{"formula": "zinc-blende BN", "case": "vacancy on the B sublattice adjacent to the H interstitial, charge +1, spin 3/2, about C3v symmetry, nucleus: B with 4 N at 1.55 to 1.56 Å, 3.12 Å from the atom with the most spin, mean of 3 alike", "xc": "r2SCAN on HSE06 geometries", "remark": "a state with opposed spins is lower; not HSE06's ground state", "e²qQ/h for ¹¹B [MHz]": 0.21, "net spin within the atom's Voronoi cell [electrons]": 0.001}